Simulation summary

Zr₅Ge₃O(10-12) surface in No. 193
functional: DFT (PBEsol)
surface energy: 1.88 J/m²